Calculated properties

crystal	space group	system	theory	result
Al4Co2TaTi	P4mm	Zr substitutional on Ta (ZrTa), 1 in every 4 substituted	HSE	DOS near EF (about ±0.4 eV) 0.431 states/eV per atom
ThCaBr6	Pmma	-	r2SCAN+D3(BJ)	ΔHf -2.3 eV/atom